Simulation summary

formula & symmetry & case & theory & remark & result & experiment \\
\hline
ordered Sn0.5Ge0.5O2 & - & nanosheet & DFT-HSE06 & - & conduction band minimum below the vacuum level 5.06 eV & - \\
half-Heusler PtHfGe & F-43m, #216 & - & PET-MAD-S 1.6 (machine-learned potential) & - & E_form -1.06 eV/atom & - \\
YPdGe & F-43m & - & PET-MAD-S 1.6 (machine-learned potential) & - & bulk modulus 92 GPa & - \\
Hf3SiO8 & Immm, #71 & - & DFT-PBE & - & computed VBM–CBM gap 2.70 eV & - \\
Ge4STeSe2 & Pm, #6 & -0.5% biaxial strain in the (001) plane & rVV10 & - & computed E_g (direct) 0.731 eV & - \\
HfZrPb2O6 & Pmm2, #25 & -0.8% uniaxial strain along [001] & DFT-PBE & - & computed VBM–CBM gap 2.25 eV & - \\
MoTi3CN3 & Amm2, #38 & - & DFT-PBEsol & - & longest Mo–neighbour distance in the first coordination sphere 2.244 Å & - \\
zinc-blende CdTe & F-43m & - & HSE06@PBE & - & computed VBM–CBM gap 1.46 eV & band gap = 1.44 eV (298 K) \\
Ge3Sc2Se3Te3 & C2/m, #12 & - & DFT-PBE & doubtful: the gap is so narrow that the bands may be inverted & CBM effective mass 0.60 m_e & - \\
AlGa3N2P2 & Cmm2, #35 & +2.4% biaxial strain in the (001) plane & PBEsol+D3(BJ) & - & atomic volume 15.4 Å³/atom & - \\
CuCo7 & P4/mmm & - & MACE-MPA-0 (machine-learned potential) & - & E_form 0.05 eV/atom & - \\
TiSmO2S & P4/mmm, #123 & on the lattice of LaTiO2S & DFT-PBE & - & average DOS within approximately ±0.2 eV of the Fermi level 1.607 states/eV per atom; electron spin polarization in an energy window around E_F 88.52 %; highest spin magnetic moment among all atomic sites 5.434 μB & - \\